DFT results

Within r²SCAN, ScNb3C3 in I4132 is found to have a formation energy from the elements of -0.7 eV per atom.
Within DFT-LDA, Ni7AlP in Pmmm is found to have a G-modulus of 95 GPa and an E of 251 GPa.
The (001) surface of Ti4AlGeSi6 in P-1 was studied in r²SCAN (remark: on (001), next to Ge, Si and Ti, at a higher saddle than the lowest, with the bond at 1.75 Å), where its TS energy for N2 bond scission calculated with the r2SCAN meta-GGA equals 0.33 eV.
Within r²SCAN, LaTaC2 in Pnma is found to have a total magnetic moment per atom of 0.0 μ_B/atom.
Nb4Al4Si2C9 in P-3m1 was studied in GGA-PBEsol, where its total magnetic moment per atom equals 0.0 μ_B/atom.
Within r²SCAN, ScHfO3F in P2_1/c is found to have an average surface energy of the equilibrium crystal shape of 1.07 J/m², a percentage of total facet area from the dominant form in the equilibrium morphology of 44 %, a flatness of the crystal's equilibrium form of 1.55, a crystal elongation from the Wulff construction of 1.03, a sphericity (Wulff construction) of 0.87 and a ΔEf (5 nm particle) of -3.832 eV per atom.
YBi3O6 in Ia-3 was studied in r²SCAN, where its formation energy from the elements equals -1.8 eV per atom.
CsCuP2S6 in I4/mcm was studied in r²SCAN, where its crystal density equals 2.60 g/cm³, its E_hull (compound itself excluded from the hull) equals 70 meV atom⁻¹ and its atomisation energy per atom equals 3.41 eV per atom.
benitoite-type BaSi4O9 was studied in HSE06 with spin-orbit coupling where it matters, at 300 K, where its m*_DOS,e (HSE06) equals 0.61 m0.
The (02-21) surface of RuIr2Zn9 in R-3m was studied in r²SCAN, where its surface energy per unit area equals 1.3 J/m².
H in an interstitial position (H_i) in PbTiI6 in P-1 was studied in r²SCAN+rVV10, against HSE06's band edges, where its depth of the defect's deepest level from the nearer band edge equals 0.32 eV, its donor depth below Ec equals 0.32 eV and its acceptor ionisation energy (EA − EV) equals 1.38 eV.
Within r²SCAN+rVV10, magnesium indium sulfide in Pnma is found to have a crystal density of 4.11 g/cm³ and an atomisation energy per atom of 3.79 eV per atom. Experimentally, MgIn2S4 (spinel, Fd-3m) has a density of 4.132 g/cm³ (X-ray density).
Within r²SCAN+rVV10, Ge2Se3S in I4_1/acd is found to have an average volume per atom of 27 Å³ per atom.
ScGeBi in Cmcm was studied in r²SCAN, where its crystal density equals 7.34 g/cm³, its E_hull (compound itself excluded from the hull) equals 193 meV atom⁻¹, its atomisation energy per atom equals 3.80 eV per atom and its total DOS at the Fermi energy equals 0.64 per eV per atom.
YB3O6 in C2 was studied in r²SCAN, where its average volume per atom equals 12 Å³ per atom.
Hf2Be3Bi in R-3m was studied in r²SCAN+rVV10, where its crystal density equals 9.62 g/cm³, its E_hull (compound itself excluded from the hull) equals 137 meV atom⁻¹, its atomisation energy per atom equals 4.73 eV per atom and its total DOS at the Fermi energy equals 0.65 per eV per atom.